Simulation summary

With SevenNet-l3i5 (machine-learned potential), we obtain for ZnGeIn4O8 (R3m) a volume of 13.8 Å3/atom.

Calculations on RhZrHf2 (P4/mmm) (-0.8% strain applied along the [110] axis) with HSE06 yield a volume of 19.8 Å3/atom.